Calculated properties

1. trigonal intermetallic Co2Ni2Cu (space group P-3m1): DFT (r2SCAN) calculated energy band gap 0.00 eV
2. orthorhombic intermetallic CaAg10Zn2 (space group Fmmm): DFT (r2SCAN) calculated energy band gap 0.00 eV
3. rhombohedral AlGeTe (space group R-3m): DD-RSH-CAM with spin-orbit coupling calculated energy band gap 1.43 eV
4. monoclinic AgCuAl2Te2Se2 (space group C2): hybrid DFT (HSE06) calculated energy band gap 1.90 eV